Calculated properties

At the HSE06-D3(BJ) level, the band of the rock of CH3 bonded to Si (mixed with the antisymmetric Si-C stretch of CH3 bonded to Si; the 2nd highest in wavenumber of 3 such; 2 modes per cell) at the reacting site after the step N-H* + SiMe3(NMe2) → N-SiMe3* + HNMe2 on β-Si3N4(10-10) with 4.5 NH2 and 4.5 NH per nm² (1.3 nm² cell) (remark: not checked against measurements; the product may have lower forms) shows an IR intensity per cell from the dynamic dipole normal to the surface of 7.0 km/mol.
According to r²SCAN+rVV10, the band of the O-H stretch of weakly hydrogen-bonded OH bonded to Al (the lower in wavenumber of 2 such; 6 modes per cell) on AlN(0001) with H<sub>2</sub>O on one quarter of the topmost Al atoms and OH on all the others (cell covering 1.0 square nanometres) (remark: not checked against measurements; the slab has an unscreened polarization field; noisy force constants) has an IR intensity per cell from the dynamic dipole normal to the surface of 48 km/mol.
According to DFT-PBEsol, the band of the bend of OH bonded to three La (the 3rd highest in wavenumber of 3 such; 2 modes per cell) at the reacting site before the step O-HfCl3* + H2O → O-HfCl2(OH)* + HCl (earlier: HfCl4 binds at O-H and loses Cl as HCl) on hydroxylated hexagonal La<sub>2</sub>O<sub>3</sub>(0001) surface with 10.0 OH/nm² (cell covering 1.2 square nanometres) (remark: not checked against measurements; one of several forms of this termination; less sure, as it couples to atoms that were held; rough, from few k-points) has an in-plane IR intensity per cell (x + y) of 240 km/mol.
At the r²SCAN+rVV10 level, the band of the symmetric Si-O stretch of O bonded to two Si (mixed with the Si-C stretch of CH2 bonded to C and Si; skeletal bend at Si bonded to C and three O; one mode per cell) at the reacting site after the step O-H* + Si(nPr)(OMe)3 → O-Si(nPr)(OMe)2* + MeOH on α-cristobalite SiO2(101) with 4.9 single silanols per nm² (1.6 nm² cell) (remark: not checked against measurements; the product may have lower forms; less sure, as it couples to atoms that were held) shows an IR intensity per cell from the dynamic dipole normal to the surface of 2.6 km/mol.
According to rev-vdW-DF2, the band of the antisymmetric W-C stretch of C bonded to O and W (one mode per cell) at the reacting site after the step W(CO)6 → W(CO)5* + CO* on Ru(0001) with no preadsorbed species (cell covering 1.0 square nanometres) (remark: not checked against measurements; the product may have lower forms) has an IR intensity per cell from the dynamic dipole normal to the surface of 0.0 km/mol.
According to DFT-PBEsol, the band of the Si-Si stretch of SiH3 bonded to Si (mixed with the motion of the slab's own bonds; one mode per cell) at the reacting site after the step SiH3Cl(g) → SiH3* + Cl* (at the two atoms of one dimer (bare Si and bare Si)) on otherwise hydrogen-saturated 2×1 silicon (001) surface (cell covering 2.4 square nanometres) (remark: not checked against measurements; the product may have lower forms) has an IR intensity per cell from the dynamic dipole normal to the surface of 0.1 km/mol.
According to rev-vdW-DF2, the band of the Hf-O stretch of O bonded to Hf and Mo (mixed with the Mo-Cl stretch of Cl bonded to Mo; one mode per cell) at the reacting site after the step MoCl5 → MoCl4* + Cl* on pristine m-HfO<sub>2</sub>(-111) surface (cell covering 1.3 square nanometres) (remark: not checked against measurements; the product may have lower forms) has an IR intensity per cell from the dynamic dipole normal to the surface of 3.0 km/mol.
At the r²SCAN+rVV10 level, the band of the Hf-Cl stretch of Cl bonded to Hf (one mode per cell) at the reacting site after the step HfCl4 → HfCl3* + Cl* on Rh(111) with no preadsorbed species (cell covering 1.0 square nanometres) (remark: not checked against measurements; noisy force constants; the product may have lower forms) shows an IR intensity per cell from the dynamic dipole normal to the surface of 21 km/mol.
According to r²SCAN+rVV10, the band of the antisymmetric C-H stretch of CH3 bonded to Mg and Si (mixed with the antisymmetric C-H stretch of CH3 bonded to Si; 2 modes per cell) at the reacting site after the step SiMe3(NMe2) → SiMe3* + NMe2* on bare MgO(100) (1.4 nm² cell) (remark: not checked against measurements; the product may have lower forms) has an IR intensity per cell from the dynamic dipole normal to the surface of 5.6 km/mol.
At the r²SCAN+rVV10 level, the band of the symmetric Mo-C stretch of C bonded to Mo and O (one mode per cell) at the reacting site after the step Mo(CO)6 → Mo(CO)5* + CO* on Al(111) with no preadsorbed species (cell covering 1.1 square nanometres) (remark: not checked against measurements; the product may have lower forms) shows an IR intensity per cell from the dynamic dipole normal to the surface of 6.6 km/mol.
At the rev-vdW-DF2 level, the band of the wag of H bonded to Mo and Si (one mode per cell) at the reacting site after the step SiH3(NiPr2) → SiH3* + NiPr2* on Mo(110) with no preadsorbed species (cell covering 1.1 square nanometres) (remark: not checked against measurements; the product may have lower forms) shows an IR intensity per cell from the dynamic dipole normal to the surface of 0.0 km/mol.
At the DFT-PBEsol level, the band of the Ga-O stretch of OH bonded to Ga and Hf (mixed with the Hf-O stretch of OH bonded to Ga and Hf; one mode per cell) at the reacting site after the step O-HfCl3* + H2O → O-HfCl2(OH)* + HCl (earlier: HfCl4 binds at O-H and loses Cl as HCl) on amorphous InGaZnO<sub>4</sub> surface with 6.9 OH groups per nm² (cell covering 1.2 square nanometres) (remark: not checked against measurements; one small patch, and a learned potential made the glass; other bonds also changed, which the equation doesn't show; the product may have lower forms; less sure, as it couples to atoms that were held) shows an IR intensity per cell from the dynamic dipole normal to the surface of 0.1 km/mol.
According to DFT-PBEsol, the band of the rock of CH3 bonded to Si (mixed with the antisymmetric Si-C stretch of CH3 bonded to Si; the 2nd highest in wavenumber of 3 such; 2 modes per cell) at the reacting site after the step O-H* + SiMe3(NMe2) → O-SiMe3* + HNMe2 on hydroxyl-covered monoclinic ZrO<sub>2</sub>(001) with 7.5 bridged OH groups per nm² (cell covering 1.1 square nanometres) (remark: not checked against measurements; the product may have lower forms; rough, from few k-points) has an in-plane IR intensity per cell (x + y) of 120 km/mol.
According to DFT-PBEsol, the band of the umbrella of CH3 bonded to Al and Ir (one mode per cell) at the reacting site before the step Cl* + AlMe2* → AlMe2Cl (earlier: AlMe2Cl monomer dissociates at its bond to Cl) on bare Ir(111) (1.0 nm² cell) (remark: not checked against measurements) has an IR intensity per cell from the dynamic dipole normal to the surface of 1.1 km/mol.
According to DFT-PBEsol, the band of the skeletal bend at Hf bonded to three N and O (mixed with the torsion of CH3 bonded to N; skeletal bend at N bonded to two C and Hf; one mode per cell) at the reacting site after the step O-H* + Hf(NMe2)4 → O-Hf(NMe2)3* + HNMe2 on Si<sub>0.5</sub>Ge<sub>0.5</sub>(100) in which the dimer Si carries OH and the dimer Ge carries H, alternating sides along the row (cell covering 1.2 square nanometres) (remark: not checked against measurements; one random arrangement of the alloy; the product may have lower forms; rough, from few k-points) has an in-plane IR intensity per cell (x + y) of 8.6 km/mol.
According to DFT-PBEsol, the band of the bend of OH bonded to two Al (the higher in wavenumber of 2 such; 2 modes per cell) at the reacting site after the step O-H* + HfBr4 → O-HfBr3* + HBr on hydroxylated α-Al<sub>2</sub>O<sub>3</sub>(0001) slab bearing 15.3 bridging OH per square nanometer of surface (cell covering 1.4 square nanometres) (remark: not checked against measurements; the product may have lower forms; rough, from few k-points) has an in-plane IR intensity per cell (x + y) of 420 km/mol.
According to rev-vdW-DF2, the band of the C-H stretch of CH3 bonded to N (the higher in wavenumber of 2 such; 2 modes per cell) at the reacting site after the step SiMe3(NMe2) → SiMe3* + NMe2* on clean p(2×2)-reconstructed Ge(100) surface with asymmetric dimers (cell covering 1.3 square nanometres) (remark: not checked against measurements; the product may have lower forms) has an IR intensity per cell from the dynamic dipole normal to the surface of 39 km/mol.
According to rev-vdW-DF2, the band of the C-H stretch of CH3 bonded to N (one mode per cell) at the reacting site after the step Hf(NMe2)4 → Hf(NMe2)3* + NMe2* on bare GaN(10-10) surface (cell covering 1.0 square nanometres) (remark: not checked against measurements; the product may have lower forms) has an IR intensity per cell from the dynamic dipole normal to the surface of 0.0 km/mol.